crystal; space group; system; functional; remark; result
SnZn2Sb2; I4cm; (100) surface, 12.5 Å film; BLYP; -; work function 4.46 eV
CaRhZn; C2/m, no. 12; neutral Ca monovacancy (VCa), 36-atom cell; r2SCAN; -; "average outward displacement of the defect's nearest neighbors -0.058 Å; largest host-atom relaxation distance 0.818 Å"
W2Mo(100) slab; I4/mmm, no. 139; 11.0 Å film; HSE03; -; mean density of states in a window of roughly ±0.2 eV centred on EF 0.778 states/eV per atom
Mn2Fe3; P4/mmm; Cr substituting for Mn (site 1 of 2), 12.5% Cr; r2SCAN; doubtful: the cells may be in different spin or electronic states, so their differences needn't come from the stated change; "length of lattice vector a 2.572 Å; cell length c 19.20 Å; ⟨dNN⟩ (dopant site, 12-fold coordination) 2.664 Å; ΔV/V (per-atom volumes) 1.704 %"
Ti4NiAgAl6; Imm2, no. 44; neutral Al monovacancy (VAl) (site 3 of 6), 24-atom cell, from the pure elements; r2SCAN; -; formation energy 2.36 eV
TaNbCo3Al3; P4mm; neutral Al vacancy (12-fold site), 32-atom cell, from the pure elements; HSE06; doubtful: it includes the strain energy of another functional's geometry; formation energy 2.44 eV
WPt4; I4/m, no. 87; -; PBEsol; -; computed energy gap 0.00 eV
ordered Cs0.5K0.5NaSe; P21/m, no. 11; -; MACE-MPA-0 (machine-learned potential); -; volume 32.3 Å3/atom
Nb3W2Mo4; P-3m1; -; r²SCAN+SOC; -; mean density of states in a window of roughly ±0.4 eV centred on EF 0.499 states/eV per atom
Fe5Ni6Ge; Immm, no. 71; -; r2SCAN; -; lowest optical phonon frequency at Γ (imaginary shown as negative) 99.34 cm-1
RuRh2Pd; R-3m, no. 166; -; r²SCAN+SOC; -; volume 14.0 Å3/atom
ZrTi2Te6; P-31m; sheet, 2 layers; rev-vdW-DF2; -; work function 5.11 eV
PuZn2; Fd-3m, no. 227; Hf replacing Pu (HfPu), 1 in 8; r2SCAN; -; energy of substitution 0.35 eV
Mo2SSe2Te; C2/m; sheet, 2 layers; LDA; -; computed energy gap 1.12 eV
Au4In; I4/m, no. 87; -; r²SCAN+D3(BJ); -; mean density of states in a window of roughly ±0.2 eV centred on EF 0.279 states/eV per atom
Sr2CaAg3; P-3m1; (10-10) surface, 13.9 Å film; r2SCAN; -; work function 2.72 eV
Hf3Zr3FeSn2; P-62m, no. 189; -; r²SCAN+rVV10; -; "mean density of states in a window of roughly ±0.4 eV centred on EF 0.859 states/eV per atom; energy of mixing ΔE_mix (reference states: Zr6FeSn2 and Hf6FeSn2, both in space group P-62m) 36.19 meV per atom"
Ti4MnCu; P4/mmm; -; r2SCAN; -; "length of lattice vector a 2.972 Å; cell length c 10.05 Å"
InGa6P3As4; P1, no. 1; neutral Ga monovacancy (VGa) (site 3 of 6), 28-atom cell, from the pure elements; r2SCAN; -; formation energy 3.94 eV
Cr2Hf2WC5; R-3m; Mo substituting for W, 1 in 4; PBEsol; -; "mean density of states in a window of roughly ±0.4 eV centred on EF 0.489 states/eV per atom; near-EF spin polarization 33.46 %; total spin moment per cell 12.45 μB; largest local magnetic moment (spin contribution) 1.621 μB"
Be2Hf; P6/mmm, no. 191; -; optB86b-vdW; -; "mean density of states in a window of roughly ±0.2 eV centred on EF 0.548 states/eV per atom; average Fermi velocity 4.875 10⁵ m/s"
VWTaC3; P3m1, no. 156; Cr replacing vanadium (Cr_V), 1 in 4; r2SCAN; doubtful: the cells may be in different spin or electronic states, so their differences needn't come from the stated change; "mean density of states in a window of roughly ±0.4 eV centred on EF 0.422 states/eV per atom; total spin moment per cell 4.382 μB"
cubic perovskite BaNbO3; Pm-3m; Rb substituting for Ba, 1 in 8; optPBE-vdW; -; mean density of states in a window of roughly ±0.4 eV centred on EF 0.271 states/eV per atom
Pt2Cu3; C2/m, no. 12; Co replacing Pt (CoPt), 1 in 12; r²SCAN+rVV10; doubtful: it includes the strain energy of another functional's geometry; energy of substitution 0.51 eV